[GGA-PBEsol] BiGaO3 [Pcca], (001) surface, 14.9 Å film: ionization potential (IP) = 4.90 eV